DFT results

## α-cristobalite SiO2(101) with 4.9 single silanols per nm², reaction O-As(NMe2)2* + H2O → O-As(NMe2)(OH)* + HNMe2 (co-reactant's ligand exchange; following O-H* + As(NMe2)3 → O-As(NMe2)2* + HNMe2; the grafted As is bonded to one O of the surface), 1.63 nm² cell
transition-state theory on rev-vdW-DF2//r2SCAN+rVV10 results
remark: r2SCAN+rVV10 missed its lab check on barriers
log_10 k(300 °C) for barrier crossing by the adsorbed reactant (k in s⁻¹): 3.9
log_10 k(400 °C) for barrier crossing by the adsorbed reactant (k in s⁻¹): 5.2